Computed values

Q: What does HSE06 on r²SCAN geometries give for an O atom (bonded to 3 In and 1 Ga at 1.91 to 2.51 Å) in a-InGaZnO4 (low density, 5.24 g/cc) (defect-free, quenched sample 2) (remark: such values missed their lab check; a learned potential made the glass)?
A: The ¹⁷O quadrupole coupling constant (C_Q) is 3.42 MHz.